Sr2HgOsO6 (space group R3) by DFT-r2SCAN => electrons per atom (filled shells, Hg 5d) 9.8, band centre from the valence band top (filled shells, Hg 5d) -6.73 eV, electrons per atom (filled shells, Os 5d) 5.0, band centre from the valence band top (filled shells, Os 5d) -5.37 eV, electrons per atom (filled shells, O 2p) 5.0, band centre from the valence band top (filled shells, O 2p) -3.53 eV
Zr2ZnGa2 (space group Fdd2) by DFT-r2SCAN => electrons per atom (filled shells, Zr 4d) 3.2, band centre from the Fermi level (filled shells, Zr 4d) -1.57 eV, electrons per atom (filled shells, Zn 3d) 9.9, band centre from the Fermi level (filled shells, Zn 3d) -7.37 eV, electrons per atom (filled shells, Ga 4s) 1.2, band centre from the Fermi level (filled shells, Ga 4s) -6.62 eV
NaAc2TaO6 (space group P21/c) by DFT-HSE06 => calculated least direct gap 5.91 eV, calculated band gap with spin-orbit coupling 5.75 eV, calculated least direct gap with spin-orbit coupling 5.82 eV
BaMnGa2Ge (space group P4/mmm) by DFT-r2SCAN => interband ε2 (0.5 eV) 15, interband ε2 (0.75 eV) 17, interband ε2 (1 eV) 19, interband ε2 (1.25 eV) 22, interband ε2 (1.5 eV) 23, interband ε2 (2 eV) 22
C10H16N4O7Zn (space group P-1) by r²SCAN+rVV10 => formation energy -0.6 eV per atom
ZrGeTe3Se (space group Cmc21) by r²SCAN+rVV10 => energy above hull 6 meV/atom, cohesive energy 4.07 eV/atom, density 5.94 g/cm³, formation energy with spin-orbit coupling -0.694 eV/atom
Na2PdSe2 (space group Cmc21) by DFT-r2SCAN => shear modulus 14.7 GPa, Young's modulus 38.7 GPa, Poisson ratio 0.32, density 4.58 g/cm³, hydrostatic bulk modulus 34.7 GPa, universal anisotropy index 1.4
BaCdGeS4 (space group Fdd2) by r²SCAN+rVV10 shifted to the HSE06 gap => refractive index at 589 nm (along a) 2.29, refractive index at 589 nm (along b) 2.23, refractive index at 589 nm (along c) 2.37
LuBiO3 (space group C2/c) by DFT-r2SCAN => mean Bader basin volume (Lu) 12.1 Å³, mean Bader basin volume (Bi) 21.1 Å³, mean Bader basin volume (O) 14.8 Å³
LaMgAl (space group Imma) by DFT-r2SCAN => bulk modulus 52 GPa
HgAsS2 (space group C2) by r²SCAN+rVV10 => electron mass (at 16° from c) 0.30 m_e, electron mass (along b) 0.97 m_e, electron mass (at 16° from the normal to the bc plane) 1.4 m_e
LaNi2B2C (space group I4/mmm) by DFT-r2SCAN => bulk modulus 174 GPa